Formula & Space group & Theory & ΔH_f [eV/atom] & experiment \\
\hline
Fe3Lu2O7 & Pnnm, no. 58 & r2SCAN & -2.53 & - \\
ZnGe4(AsO4)6 & R-3 & r2SCAN+rVV10 & -1.50 & - \\
B20 osmium monosilicide & - & r2SCANh & -0.46 & formation enthalpy -65.2 kJ/mol (298 K) \\
Tl2LaSr & P4/mmm, no. 123 & r2SCAN & -0.52 & - \\